First-principles data

crystal  symmetry  system  theory  electron work function [eV]
HfGa$_{2}$Al(111)  P4/mmm, No. 123  -  DFT (r2SCAN)  4.30
WNiP$_{8}$(11$\bar{2}$0)  P$\bar{3}$1c, No. 163  NM calculation  DFT (r2SCAN)  4.95
TiPt$_{5}$Si(111)  P4/mmm, No. 123  -  DFT (r2SCAN)  5.11
Au$_{2}$HfAl(211)  Fm$\bar{3}$m, No. 225  -  DFT (r2SCAN)  4.17
Zr$_{30}$Ag$_{5}$In$_{12}$Ga(112)  I422, No. 97  -  DFT (PBEsol)  3.83
iron monoaluminide(10$\bar{1}$0)  R$\bar{3}$m, No. 166  -  DFT (r2SCAN)  4.40
BaHf$_{3}$N$_{4}$(0001)  R$\bar{3}$m, No. 166  -  DFT (r2SCAN)  2.83
BaIrSb$_{2}$(131)  Cmcm, No. 63  -  r²SCAN+rVV10  3.76
Ti$_{3}$V$_{2}$Si$_{3}$(0001)  P6$_{3}$/mcm, No. 193  -  DFT (r2SCAN)  3.68
Cu3S2  P-421m  (101) surface  DFT (r2SCAN)  5.45
SmBe$_{2}$Si$_{2}$(103)  I4/mmm, No. 139  -  DFT (r2SCAN)  4.01
ThRuZnH$_{2}$(10$\bar{1}$1)  P6$_{3}$/mmc, No. 194  -  DFT (PBEsol)  3.46
W$_{2}$Re(11$\bar{3}$)  C2/m, No. 12  -  DFT (r2SCAN)  4.97
Ni$_{2}$ZrSi(10$\bar{1}$3)  P6$_{3}$/mmc, No. 194  -  DFT (r2SCAN)  4.03
TaNiB$_{2}$(116)  I4$_{1}$/amd, No. 141  -  DFT (r2SCAN)  4.77
Y3Pt8Al19  P63/mmc  (10-10) surface  DFT (r2SCAN)  3.82
MgTi2O3  R-3m  (01-15) surface  DFT (r2SCAN)  2.52
2H-NbTe2  P63/mmc  (0001) surface  r²SCAN+rVV10  5.19
La$_{2}$RuAl$_{3}$(11$\bar{2}$0)  P6$_{3}$/mmc, No. 194  -  DFT (r2SCAN)  3.25
TaW$_{2}$Mo$_{2}$(110)  P4/nmm, No. 129  -  DFT (r2SCAN)  4.67
InV2O5  Cmcm  (100) surface  DFT (r2SCAN)  4.16
Pt$_{2}$CuAg(10$\bar{1}$4)  R$\bar{3}$m, No. 166  -  r²SCAN+rVV10  5.19
YAu3  Pmmn  (001) surface  DFT (r2SCAN)  4.26
ZrCo$_{2}$Si$_{2}$(103)  I4/mmm, No. 139  NM calculation  DFT (r2SCAN)  4.50